DFT results

tetragonal Co3 Ir4 Ru1 [P4/mmm] by r²SCAN -> Re(ε) at 633 nm -25, ε″(633 nm) 41
monoclinic Al1 Pt8 Zn2 [C2/m] by r²SCAN -> Re(ε) at 633 nm -8.4, ε″(633 nm) 27
orthorhombic C1 Sb1 Sc4 Sn1 [Cmcm] by r²SCAN -> Re(ε) at 633 nm 8.9, ε″(633 nm) 16
cubic Fe1 Hf1 Ir1 Zr1 [F-43m] by r²SCAN -> Re(ε) at 633 nm 2.5, ε″(633 nm) 18
orthorhombic Ca2 Cu1 Pd2 [Immm] by r²SCAN -> Re(ε) at 633 nm -3.0, ε″(633 nm) 11
monoclinic Au1 Ca1 Zn11 [C2/m] by r²SCAN -> Re(ε) at 633 nm -16, ε″(633 nm) 25
rhombohedral Pt4 Tm3 [R-3] by r²SCAN -> Re(ε) at 633 nm -1.8, ε″(633 nm) 19
hexagonal osmium diboride by r²SCAN -> Re(ε) at 633 nm 13, ε″(633 nm) 15
MgAuGa5 [P4/mmm] by r²SCAN -> Re(ε) at 633 nm -21, ε″(633 nm) 27
hexagonal Mn1 Ni1 Si1 [P-62m] by r²SCAN -> Re(ε) at 633 nm 3.8, ε″(633 nm) 16
monoclinic Au2 Pd3 Sb2 [C2/m] by r²SCAN -> Re(ε) at 633 nm -4.6, ε″(633 nm) 18
trigonal Ga3 Pd2 [P-3m1] by r²SCAN -> Re(ε) at 633 nm 2.9, ε″(633 nm) 24
tetragonal Al2 Au1 La1 Ni1 [P4/nmm] by r²SCAN -> Re(ε) at 633 nm -4.0, ε″(633 nm) 14
tetragonal Cr1 Pd3 [I4/mmm] by r²SCAN -> Re(ε) at 633 nm -10, ε″(633 nm) 16
orthorhombic Pd3 Sc2 Si5 [Ibam] by r²SCAN -> Re(ε) at 633 nm 1.5, ε″(633 nm) 21
ScRh3 [Pm-3m] by r²SCAN -> Re(ε) at 633 nm -22, ε″(633 nm) 23
monoclinic Ga1 La2 Sn2 [C2/m] by r²SCAN -> Re(ε) at 633 nm 7.4, ε″(633 nm) 22
orthorhombic Cu1 Ni3 Y4 [Pmm2] by r²SCAN -> Re(ε) at 633 nm -4.0, ε″(633 nm) 18
orthorhombic Al2 Au1 Sc1 [Cmcm] by r²SCAN -> Re(ε) at 633 nm 3.6, ε″(633 nm) 27
monoclinic Bi3 Pt1 [P2_1/m] by r2SCAN+rVV10 -> Re(ε) at 633 nm -9.6, ε″(633 nm) 24
tetragonal Mg4 Sn5 [I4/mmm] by r²SCAN -> Re(ε) at 633 nm -35, ε″(633 nm) 19
orthorhombic Bi1 Te3 Zr4 [Pmmn] by r2SCAN+rVV10 -> Re(ε) at 633 nm 5.0, ε″(633 nm) 19
orthorhombic La1 Ni2 Si1 [Cmcm] by r²SCAN -> Re(ε) at 633 nm -1.1, ε″(633 nm) 18
rhombohedral Cu1 Te2 Zn1 [R3m] by r2SCAN+rVV10 -> Re(ε) at 633 nm 0.76, ε″(633 nm) 0.84
monoclinic Nb3 Sc2 Si4 [P2_1/c] by r²SCAN -> Re(ε) at 633 nm 4.5, ε″(633 nm) 20
cubic Fe1 Ge1 Rh1 Ru1 [F-43m] by r²SCAN -> Re(ε) at 633 nm 14, ε″(633 nm) 28
tetragonal Ga2 Ge3 Y3 [I4cm] by r²SCAN -> Re(ε) at 633 nm -0.54, ε″(633 nm) 24
cubic Al4 Sc1 Zr1 [F-43m] by r²SCAN -> Re(ε) at 633 nm 3.6, ε″(633 nm) 37
tetragonal Au1 Pt2 Zr1 [I4/mmm] by r²SCAN -> Re(ε) at 633 nm 12, ε″(633 nm) 24
tetragonal Cu15 Pt1 Zn4 [P4/mmm] by r²SCAN -> Re(ε) at 633 nm -14, ε″(633 nm) 7.7
tetragonal P1 Pd3 Sr1 [P4mm] by r²SCAN -> Re(ε) at 633 nm 3.5, ε″(633 nm) 18
orthorhombic ordered LaSe0.2S0.8 [Immm] by r2SCAN+rVV10 -> Re(ε) at 633 nm -3.0, ε″(633 nm) 2.0